Simulation summary

We ran ωB97M-V//r2SCAN+rVV10 on the reaction Al* + 3 F* + H2(g) → Al vacancy + AlHF2(g) + HF(g) at a top Al atom (originally bonded to 3 O and 3 F) on fluorinated α-Al2O3(0001), with 15.3 F per nm² (1.37 nm² cell) (remark: r2SCAN+rVV10 missed its lab check on which materials etch) and found that its energy of the overall reaction per atom removed is 6.18 eV. We ran r2SCAN+rVV10 on the etch reaction ZrF4(s) + 2 H2(g) → ZrH2F2(g) + 2 HF(g) of bulk ZrF4 (C2/c) and found that its energy of the overall reaction per atom removed is 7.22 eV. We ran rev-vdW-DF2//r2SCAN+rVV10 on the reaction Sr* + 2 F* + CH3OH(g) → Sr vacancy + SrF(OCH3)(g) + HF(g) at a top Sr atom (originally bonded to 7 F) on SrF<sub>2</sub> (111) surface (1.29 nm² slab cell) (remark: r2SCAN+rVV10 missed its lab check on which materials etch) and found that its energy of the overall reaction per atom removed is 6.91 eV. We ran HSE06-D3(BJ)//r2SCAN+rVV10 on the etch reaction MgCl2(s) + HNMe2(g) → MgCl(NMe2)(g) + HCl(g) of periodic bulk crystal of MgCl<sub>2</sub> (R-3m) (remark: only r2SCAN+rVV10 has a lab check's verdict) and found that its energy of the overall reaction per atom removed is 4.41 eV.